Computed values

| Formula | Space group | System | Functional | Remark | Result |
|---|---|---|---|---|---|
| CSi | P6_3mc | SSSF (2,4) on (0001), 6H polytype, Zhdanov numbers counted towards the Si face | PBEsol on r2SCAN geometries | - | fault energy per unit area 3.0 mJ/m² |
| an adlayer of OH on Si-terminated IrSi(011) (axes b < a < c) | - | 1.57 nm² cell | optB88-vdW//rev-vdW-DF2 | not checked against measurements; the surface itself rearranges; at best metastable in rev-vdW-DF2; may be far too high, as forms that rebuild the surface were set aside; the thin slab's top layer has slid | ΔE_f per adsorbate at 15.9 nm^-2 vs. H2O(g) and H2(g), mean -0.54 eV |
| reaction Ir(CO)(NH3)(g) + e⁻ → Ir(CO)⁻(g) + NH3⁺(g) + e⁻ | - | - | ωB97M-V//ωB97X-D3(BJ) | not checked against measurements; unsure, as CCSD(T) disagrees; includes a large, rough spin-orbit shift | thermochemical onset at 0 K 10.99 eV |
| the reaction Ru(EtCp)(dmpd)* → Ru(cyclo[C(CHCH3)CHCHCHCH])(dmpd)* + H* on Ru(10-11) | - | dmpd: 2,4-dimethylpentadienyl | rev-vdW-DF2 | this method puts whole depositions too far uphill; close to its periodic image, so may depend on the cell's size | ΔE of reaction with adsorbates at infinite separation -3.06 eV |
| Si(100)-2×1:H, with a single H on every dimer atom | - | reaction Si-H* + EtOH → Si-OEt* + H2 (EtOH = ethanol), 1.18 nm² cell, gas at 10 Pa | transition-state theory on optB88-vdW//r2SCAN+rVV10 | r2SCAN+rVV10 missed its lab check on sticking probabilities; with estimated vibrations | log10 of the net rate per site in s⁻¹ at 150 °C, ignoring competing reactions -11.1; log10 of the net rate per site in s⁻¹ at 250 °C, ignoring competing reactions -8.9; log10 of the net rate per site in s⁻¹ at 350 °C, ignoring competing reactions -7.4; log10 of the net rate per site in s⁻¹ at 450 °C, ignoring competing reactions -6.2 |
| gas-phase exchange reaction of cobalt acetylacetonate, Co(acac)2, with AlH3 yielding CoH(acac) and AlH2(acac) | - | acac: acetylacetonate | PW6B95-D3(BJ)//ωB97X-D3(BJ) | not checked against measurements | Δ_rH(298 K) -69.9 kJ mol⁻¹ |
| amorphous Al2O3 on amorphous SiO2 | - | O atom (bonded to 3 Al at 1.78 to 1.85 Å; 2.5 Å from the defect's centre; 0.7 Å into the amorphous Al2O3 from the interface) at interstitial H (charge -1; 0.3 Å into the amorphous SiO2 from the interface) in a stack | PBEsol ΔSCF on HSE06 geometries | atoms' shifts narrowly missed their lab check; one small model of the interface; includes a wider rearrangement of the stack; atoms move off their sites | ΔBE (O 1s, same atom, with defect minus without) -1.45 eV; initial-state O 1s binding energy shift relative to the same atom in the defect-free structure -1.34 eV; ΔE_B^final(O 1s), screening term only, vs. the same atom without the defect -0.11 eV |
| gas-phase dissociation GeMe2(vinyl)⁺ → GeMe2 + C2H3⁺ | - | - | ωB97M-V//ωB97X-D3(BJ) | not checked against measurements; a structure keeps a stray imaginary mode | dissociation energy D_0 4.68 eV |
| Pt3Ge2 | Cmcm | r2SCAN structure, axes a < c < b | r2SCAN with spin–orbit coupling + Boltzmann transport with a constant relaxation time | the same calculation in r2SCAN missed its lab check on Hall coefficients for a constant mean free path; a component's sign depends on the scattering that is assumed | initial slope dρ_H/dB of the ordinary Hall resistivity for B ∥ a at 295 K (negative if electron-like) -1.17 ×10⁻¹⁰ m³/C; weak-field ordinary Hall coefficient at 295 K with the magnetic field along the b axis -1.79 ×10⁻¹⁰ m³/C; ordinary weak-field Hall coefficient at 295 K with the field along the c axis (negative for electron-like carriers) 0.014 ×10⁻¹⁰ m³/C; ordinary Hall effect (OHE) coefficient averaged over orientations at 295 K (weak field, negative for electrons) -0.980 ×10⁻¹⁰ m³/C |
| amorphous Al2O3 with 7.2 OH per 100 Å² of surface | - | reaction C6H6N* + H* → aniline at a full inhibitor layer of aniline (bound by aniline + OH* → C6H6N* + H2O; 4.5 per nm²), 1.11 nm² cell | transition-state theory on ωB97M-V//r2SCAN+rVV10 | r2SCAN+rVV10 missed its lab check on layers' densities and losses; one patch of a glass that a learned potential made; the slab has a lower form | activation energy of the forward reaction from the local Arrhenius slope at 250 °C 0.18 eV; log10 k_fwd (k_fwd in s⁻¹) at 250 °C 11.0; log10 of the backward rate constant (s⁻¹) at 250 °C 5.5; Arrhenius activation energy for product desorption into the gas phase at 250 °C 1.73 eV; 250 °C desorption rate constant of the gaseous product, as log10(k/s⁻¹) 2.1 |
| bond scission of adsorbed WO(OH)Cl2 that gives WOCl2* and OH* on Si-terminated WSi2(112) with the tetragonal crystal structure | - | - | optB88-vdW//rev-vdW-DF2 | the same calculation in rev-vdW-DF2 missed its lab check; the surface itself rearranges | transition-state energy relative to the adsorbed reactant 0.14 eV |
| gaseous Cu(NH2) | - | name: amidocopper | binary-encounter-Bethe (BEB) theory on Hartree-Fock orbitals with an ωB97M-V threshold | not checked against measurements; Hartree-Fock's electronic state may differ from DFT's | electron-impact TICS at 10 eV 0.231 Å²; electron-impact TICS at 12 eV 0.583 Å²; electron-impact TICS at 15 eV 1.20 Å²; electron-impact TICS at 20 eV 2.35 Å²; electron-impact TICS at 30 eV 3.90 Å²; electron-impact TICS at 50 eV 5.41 Å² |
| the aqueous cleavage of the Ge-O bond of Ge(OH)F2-OGe(OH)3 (a cluster model of GeO2) by HF | - | 3 further explicit waters, etchant at 1 mol/L, an alternative to the lowest path found, associative path | PBE0-D3(BJ)/SMD//B3LYP-D4 | this method missed its lab check | overall free-energy barrier ΔG‡ (25 °C, largest climb from the reactants or any earlier minimum) 37.3 kJ mol⁻¹ |
| N2H4* → NH2NH* + H* on Ir(111) already carrying 7.8 × 10¹⁴ NH/cm² | - | 1.03 nm² cell | optB88-vdW//rev-vdW-DF2 | the same calculation in rev-vdW-DF2 missed its lab check on clean surfaces' barriers; any barrier to entering the layer is left out | transition-state energy relative to the gas-phase reactant 0.17 eV |
| single gas-phase pair of neutral Mn and Cd atoms | - | lowest electronic state found, relative to the separate atoms | scalar-relativistic PBE0 | not checked against measurements | pair interaction energy at an interatomic distance of 0.7 Å 581.6 eV; pair interaction energy at an interatomic distance of 0.8 Å 346.2 eV; pair interaction energy at an interatomic distance of 0.9 Å 217.3 eV; pair interaction energy at an interatomic distance of 1 Å 141.8 eV; pair interaction energy at an interatomic distance of 1.1 Å 94.91 eV; pair interaction energy at an interatomic distance of 1.2 Å 64.22 eV |
| reaction TaCp(CO)4* → TaCp(CO)3* + CO* on Al-terminated Al3Ta(110) | - | - | RPBE//rev-vdW-DF2 | the reactant is unbound in this method, so this means little | transition-state energy relative to the adsorbed reactant 0.24 eV |
| appearance of H⁺ from gaseous InH2(NiPr2) under electron impact (co-products: InH(NiPr2) + 2 e⁻) | - | - | ωB97M-V//ωB97X-D3(BJ) | not checked against measurements | thermochemical onset at 0 K 16.52 eV |
| alpha-quartz O2Si | P3_221 | substitutional Sc impurity at the Si site, charge 0, spin 1/2, about C1 symmetry, nucleus: Sc with 4 O at 1.89 to 2.11 Å, part of the defect, 2.11 Å from the atom with the most spin | r2SCAN on HSE06 geometries | HSE06, which gave the structure, may spread the hole too far | integrated spin magnetization in the atom's Voronoi volume -0.022 electrons |
| gaseous Co(NH2)2 | - | name: diamidocobalt | binary-encounter-Bethe (BEB) theory on Hartree-Fock orbitals with an ωB97M-V threshold | not checked against measurements; its ionization threshold is unsure; Hartree-Fock's electronic state may differ from DFT's | ⟨σ_ion v⟩ for Maxwellian electrons at kT_e = 2 eV 3.1e-16 m³/s; ⟨σ_ion v⟩ for Maxwellian electrons at kT_e = 3 eV 2.1e-15 m³/s; ⟨σ_ion v⟩ for Maxwellian electrons at kT_e = 5 eV 1.2e-14 m³/s; ⟨σ_ion v⟩ for Maxwellian electrons at kT_e = 10 eV 5.9e-14 m³/s |
| lone antimony atom on a free-standing one-layer GaS membrane with one missing S atom in the top face | - | - | r2SCAN+rVV10 | this method missed its lab check; may not be converged | −ΔE_ads at the most stable site, relative to the free atom 2.87 eV; energy at the penetration transition state, referenced to the free atom 1.16 eV; energy relative to bulk Sb at its deepest site -0.08 eV; relative energy of the pass-through transition state (zero: Sb atom in its bulk) 3.95 eV; most favorable site energy, adatom on the perfect sheet as reference -2.70 eV; transition-state energy for passing through the sheet, relative to an adatom on the pristine sheet 1.34 eV |
| gaseous Mg(iPr-amd)2 | - | iPr-amd: N,N'-diisopropylacetamidinato | PBE0-D3(BJ) | - | total dipole moment 0.05 D; E_HOMO -5.40 eV; calculated frontier orbital energy gap 5.13 eV; E_ZPE 1282.3 kJ mol⁻¹; S⦵(298 K) 746 J/(mol K); harmonic wavenumber of the most intense infrared absorption 1569 cm-1 |
| Cu2O | Pn-3m | Sn migration by the interstitial mechanism, path: the lowest for long-range travel, charge +2 | hybrid DFT (HSE06) | a rival form or path lies close; not checked against measurements | volume of migration, defined as +∂E_m/∂p -10.1 Å^3; lowest slope of migration energy vs. tensile biaxial strain in the (001) plane among hop orientations -29 meV/%; strain derivative of the migration barrier for biaxial strain in the (001) plane (tensile positive), maximum over orientations 50 meV/%; (∂E_m/∂ε)_min over orientations, uniaxial stress along [110], tension positive -46 meV/%; largest (most positive) strain coefficient of the migration energy among orientations, under uniaxial tension along [110] 26 meV/% |
| an intermediate of the gas-phase ligand exchange MoF5 + BH3 → MoHF4 + BH2F | - | doublet, with both the old and the new bonds | ωB97X-V | - | r_Mo–B (extra reactant–reactant bond) 2.54 Å; Mayer bond order of the additional Mo–B bond between the two reactants 0.24; sum of Hirshfeld atomic charges Σq over the fragment from reactant 1 0.14 e; net spin population (α − β) on the first reactant moiety 0.98 |
| diamond-cubic Ge | Fd-3m | vacancy of Ge next to interstitial H, net spin 1 μB at charge -2 and 0 μB at charge -3 | HISS | such values missed their lab check | reorganisation energy λ for q = -2, starting at the q = -3 equilibrium geometry 0.11 eV; electron–phonon coupling strength (Huang–Rhys factor) in charge state -2, from the geometry of charge state -3 8.3; effective phonon energy ħΩ in charge state -2, along the -2/-3 configuration coordinate 13 meV; reorganisation energy λ for q = -3, starting at the q = -2 equilibrium geometry 0.17 eV; electron–phonon coupling strength (Huang–Rhys factor) in charge state -3, from the geometry of charge state -2 12; effective phonon energy ħΩ in charge state -3, along the -2/-3 configuration coordinate 14 meV |